First-principles data

We ran PBEsol on r²SCAN geometries on Ga at an interstitial site (Ga_i) in titanium diboride (TiB2) (P6/mmm) (remark: not checked against measurements; may not be converged with the cell's size; it pushes an atom of B off its site) and found that its solution energy of Ga relative to bulk Ga is 9.10 eV.
We ran r2SCAN on Hg-substituted GaAs (F-43m, Ga-site dopant fraction 6.25%, dopant concentration 1.4×10²¹ cm⁻³) (periodic array of neutral dopants, at the undoped r2SCAN lattice) and found that its direction-averaged linear strain of the lattice at zero stress is 0.432 % and its dopant-induced linear strain normalized to dopant density is 3.15 Å^3.
We ran r²SCAN on HSE06 geometries on a substitutional Pd dopant (PdC) in carbon (C) (Fd-3m) (charge +1, spin 1/2, about C3v symmetry, nucleus: Pd with 12 C at 1.85 to 2.56 Å, part of the defect, 1.86 Å from the atom with the most spin) and found that its N↑ − N↓ in the atom's Voronoi cell is 0.195 electrons.
We ran harmonic transition-state theory on RPBE//rev-vdW-DF2 on O3(ads) → O2(ads) + O(ads) on Ru(10-15) with 2.2 nm⁻² of preadsorbed trimethylenemethane (1.35 nm² cell, tmm: trimethylenemethane) (remark: an adsorbed state may be short-lived; it may split as it lands; the layer has a lower arrangement that the search missed; the layer rearranges into a higher form than its reference, and a lower one may exist; the search may have missed a lower arrangement of the layer; the barrier may be far too high, as the top wasn't joined to the reactant; no saddle, as the path falls straight to the products; further bonds break past the saddle) and found that its log10 of the forward rate constant in s⁻¹ at 200 °C is 1.4, its log10 of the forward rate constant in s⁻¹ at 300 °C is 3.4 and its log10 of the forward rate constant in s⁻¹ at 400 °C is 4.8.
When the band of the skeletal bend at CH bonded to two C and Rh (mixed with the antisymmetric Rh-C stretch of CH bonded to two C and Rh; Rh-C stretch of CH bonded to two C and Rh; the 3rd highest in wavenumber of 3 such; one mode per cell) at the reacting site after the step RuCp2 → Ru(C5H5)* + C5H5* on pristine Rh(111) (1.0 nm² cell) is calculated with rev-vdW-DF2 (remark: not checked against measurements; the product may have lower forms), the IR intensity per cell with the field normal to the surface is 0.0 km/mol.
We ran HSE06 on Al on Si's site next to Si on Hf's site in HfSiO4 (I41/amd) (in its lowest form at each charge) (remark: not checked against measurements) and found that its transition level ε(-/2-) measured from the VBM is 5.56 eV, its linear pressure coefficient of ε(-1/-2) − E_VBM is 72 meV/GPa and its d[EC − ε(-1/-2)]/dP is -47 meV/GPa.
When a surface Si atom (bonded to 4 Ni and Si, and to B of the adsorbate; 0.1 Å below the adsorbate-free surface's top heavy atom) beside intact adsorbed BH3 on clean NiSi(010) slab (Miller indices referred to the Pnma cell with b shortest) (coverage 0.89 per nm²) is calculated with RPBE ΔSCF on r²SCAN+rVV10 geometries (remark: its lab check passed, but had no case like this; the thin slab distorts; the surface is metastable, as it has a lower form), the binding energy of the Si 2p3/2 photoemission line (zero at the Fermi level, calibrated using one measured line) is 100.02 eV and the Si 2p3/2 BE shift from the substrate signal is 0.34 eV.
We ran r2SCAN on N_O near the a-Al2O3/a-In3GaZn2O8 interface (2.4 Å into the amorphous In3GaZn2O8 from interface 1, at a site bonded to 2 Ga + 1 Zn) (remark: one site in one model; shallow levels aren't counted; includes a wider rearrangement of the stack; a more oxidized form may be more stable; its depth differs with its charge) and found that its lowest-formation-energy charge state with the Fermi level at the valence band edge of amorphous In3GaZn2O8 is 5 e and its stable charge q with the Fermi energy at the amorphous In3GaZn2O8 conduction-band edge is 0.00 e.